Computed values

Compound  Symmetry  Case  Method  Remark  Configurational energy relative to the ordered Cm structure containing 42% unlike pairs [meV atom⁻¹]
Cd₄SeTe₃  Cm  Cm order with 46% unlike pairs  DFT-PBE  doubtful: it includes the strain energy of another functional's geometry  -2.283